Computed values

triclinic C₁₄H₂₀BClFeOSn (P1̄) was studied in r2SCAN+rVV10 shifted to the HSE06 gap, where its direct absorption onset at α = 1 μm⁻¹ equals 4.51 eV, its calculated offset of the absorption onset above the band gap equals 0.01 eV, its direct absorption onset at α = 10 μm⁻¹ equals 5.48 eV, its 589 nm absorption coefficient due to k-conserving transitions equals 0.00 per μm and its photovoltaic efficiency limit of a 0.5 μm film from direct optical transitions equals 0.0 %.

cubic intermetallic CaYIr (F4̄3m) was studied in DFT (r2SCAN), where its minimum Ca–Ir interatomic distance equals 2.94 Å and its minimum Y–Ir interatomic distance equals 2.94 Å.

orthorhombic intermetallic CaIrGa (Imma) was studied in DFT (r2SCAN), where its average Bader charge of Ca equals 1.33 e, its average Bader charge of Ir equals -1.32 e and its average Bader charge of Ga equals -0.01 e.

hexagonal Nb₄GaGeC₂ (P6̄m2) was studied in DFT (r2SCAN), where its ρλ product along the least favorable axis equals 32.5 ×10⁻¹⁶ Ω m².

Within DFT (r2SCAN), orthorhombic intermetallic La₃Zn₂Sn₂ (Immm) is found to have a calculated band gap E_g of 0.00 eV.

Within DFT (r2SCAN), cubic cerium rhodium silicide Ce₄Rh₁₂Si (Im3̄m) is found to have a number of electrons in occupied 5d states per Ce atom of 2.5, a mean energy of the filled cerium 5d states measured from the Fermi level of -2.88 eV, a number of electrons in occupied 4f states per Ce atom of 1.0, a mean energy of the filled cerium 4f states measured from the Fermi level of -1.50 eV, a number of electrons in occupied 4d states per Rh atom of 8.2 and a mean energy of the filled rhodium 4d states measured from the Fermi level of -2.49 eV.

Within DFT (r2SCAN), monoclinic magnesium palladium arsenide MgPd₈As₂ (Cm) is found to have a density of states at the Fermi level of 0.38 per eV per atom.

tetragonal intermetallic La₂MgPd (P4/mmm) was studied in DFT (r2SCAN), where its main component V_zz of the EFG tensor at La equals 2.66 ×10²¹ V/m², its lanthanum electric field gradient (EFG) asymmetry parameter equals 0.00, its La NQCC (absolute value) equals 13.3 MHz, its frequency of the uppermost La NQR line equals 2.84 MHz, its main component V_zz of the EFG tensor at Mg equals 0.39 ×10²¹ V/m² and its magnesium electric field gradient (EFG) asymmetry parameter equals 0.00.

Within r2SCAN+rVV10, triclinic C₁₄H₁₀N₈S₂ (P1̄) is found to have a number of electrons in occupied 3p states per S atom of 3.8 and a VBM-referenced center of mass of the occupied S 3p partial DOS of -3.31 eV.

Within DFT (r2SCAN), PdAuZnAl (P4mm) is found to have a real part of the dielectric function at 633 nm of -10 and an ε_2 at 633 nm of 4.9.

Within DFT (r2SCAN), tetragonal calcium nickel palladium germanide Ca₂NiPd₃Ge₄ (P4̄m2) is found to have a minimum Ni–Ge interatomic distance of 2.44 Å, a minimum Pd–Ge interatomic distance of 2.44 Å and a minimum Ca–Pd interatomic distance of 3.21 Å.

Within DFT (r2SCAN), tetragonal intermetallic Mg₃Ni₄In (P4/mmm) is found to have a J_s of 0.12 T and a spin polarisation at the Fermi level of -20 %.

Within r2SCAN+U, monoclinic Li₂Fe(AsO₄)(CO₃) (P2₁/m) is found to have an electron effective mass of 10.00 m_e.

monoclinic intermetallic Mg₂Pt₂In (C2/c) was studied in DFT (r2SCAN), where its density of states at the Fermi level with spin-orbit coupling equals 0.25 per eV per atom.

MgSn5 (C2/m) was studied in DFT (r2SCAN), where its σ_abs/V for a small spherical nanoparticle in water at λ = 400–700 nm equals 4.3 μm²/μm³ and its σ_abs/V for a small spherical nanoparticle in water at λ = 700–1350 nm equals 1.2 μm²/μm³.

CuSn(PO4)2 (P21/m) was studied in DFT (r2SCAN), where its electron mass parallel to the b-axis equals 33 m_e.

hexagonal lanthanum lead antimonide La₅Pb₃Sb (P6₃/mcm) was studied in DFT (r2SCAN), where its L* value equals 74, its a* equals -2, its b* coordinate in CIELAB colour space equals 5 and its C* value in CIELAB color space equals 6.

Within DFT (r2SCAN), Sr2PtSi3 (Fmmm) is found to have an unscreened Drude plasma frequency ħω_p of 3.11 eV, a lowest principal unscreened plasma frequency of 1.75 eV, a lowest plasmon energy ħω_pl of 13.34 eV, a solar absorptance at zero transmittance of 57 %, a T_vis of a 10 nm film of 45 % and a width of the hyperbolic region of 0.13 eV.

trigonal sodium cobalt indium fluoride NaCoInF₆ (P3̄1c) was studied in r2SCAN+U, where its average Bader volume per Na atom equals 8.4 Å3, its average Bader volume per Co atom equals 9.3 Å3, its average Bader volume per In atom equals 11.4 Å3 and its average Bader volume per F atom equals 15.5 Å3.

Within r2SCAN + SOC, monoclinic rubidium copper telluride RbCuTe (C2/m) is found to have an energy separation of the spin-split valence bands of 0.00 meV, a valence-band spin-splitting coefficient α of 0.00 eV Å, a spin-orbit-induced spin splitting in the conduction band of 0.00 meV and a k-linear conduction-band spin-splitting coefficient of 0.00 eV Å.

Within DFT (r2SCAN), hexagonal intermetallic URuGa (P6̄2m) is found to have an average Bader volume per U atom of 20.2 Å3, an average Bader volume per Ru atom of 19.8 Å3 and an average Bader volume per Ga atom of 15.0 Å3.

Within r2SCAN+rVV10, La3YSb2 (Immm) is found to have an unscreened Drude plasma frequency ħω_p of 2.67 eV, a lowest principal unscreened plasma frequency of 1.92 eV, a lowest plasmon energy ħω_pl of 11.86 eV, a solar absorptance at zero transmittance of 53 %, a T_vis of a 10 nm film of 38 % and a width of the hyperbolic region of 0.00 eV.

KC2O4N5·2H2O (P1) was studied in r2SCAN+rVV10, where its band gap pressure coefficient equals -78.4 meV/GPa, its calculated change in band gap per unit volumetric strain equals 1.23 eV, its calculated derivative of the smallest direct gap with respect to ln V equals 1.25 eV and its modulus of hydrostatic compression equals 15.7 GPa.

Within DFT (r2SCAN), orthorhombic intermetallic CrRu₆Ga₅ (Cmmm) is found to have a density of states at the Fermi level of 0.76 per eV per atom.